Calculated properties

MACE-MPA-0 (machine-learned potential) run on NaBiS₂ (sodium bismuth disulfide) [Fdd2, No. 43] finished: average volume per atom = 24.5 A^3/atom